DFT results

Formula	Space group	Case	Theory	Volume [Å³ per atom]
Y3Ir2Zn	P4/mmm	-	r2SCAN	20.8
ordered ZrSe<sub>0.5</sub>S<sub>0.5</sub>	Imma, no. 74	-	HSE06	19.1
LaRhNiP<sub>2</sub>	I-4m2, no. 119	-	MACE-MPA-0 (machine-learned potential)	16.1
W2Ni	I4/mcm	-	EAM (force field)	14.3
PtRhCuAl	P4<sub>2</sub>/mmc, no. 131	-	PBEsol	13.2
Sc<sub>2</sub>ZrIn	P4/mmm, no. 123	-	r²SCAN+D3(BJ)-ATM	22.8
ordered Mg<sub>0.5</sub>Zn<sub>0.25</sub>Cd<sub>0.25</sub>S	I-4, no. 82	-	r2SCAN	22.5
BaPt<sub>3</sub>Ag<sub>2</sub>	P6/mmm, no. 191	-	LDA	19.2
Ca3PtAl3Sn2	P-62m	-	PBEsol	22.0
Ga<sub>5</sub>N<sub>4</sub>As	Imm2, no. 44	-	PET-MAD-S 1.6 (machine-learned potential)	13.1
BaAuZn<sub>3</sub>	I4mm, no. 107	-	PBEsol	21.4
PbSbNO<sub>2</sub>	Ima2, no. 46	-	LDA	13.6
Cs<sub>2</sub>KSbF<sub>6</sub>	Fm-3m, no. 225	-	HSE06	21.9
Si<sub>5</sub>C<sub>3</sub>	R3m, no. 160	-	PBEsol	12.2
YScLu4Ta2O14	C2/m	-	r2SCAN	12.5
ZnGa<sub>2</sub>GeN<sub>4</sub>	I-42m, no. 121	(001) biaxial strain, ε = +3%	PBEsol	11.6